The point defect V_O in monoclinic hafnium oxide [P2_1/c, no. 14] (charge +1, spin 1/2, on the O site with 3 Hf at a mean 2.08 Å, about C1 symmetry, nucleus: Hf with 6 O at 2.03 to 2.17 Å, 4.1 Å from the atom with the most spin) was studied in PBEsol on HSE06 geometries (remark: hardly checked against measurements for such a metal; the orbital term is left out, and may be large; the isotropic part lacks core polarization), where its ¹⁷⁷Hf Fermi contact hyperfine interaction equals 114 MHz and its axial part (A∥ − A_iso)/2 of the ¹⁷⁷Hf hyperfine tensor equals 9.09 MHz.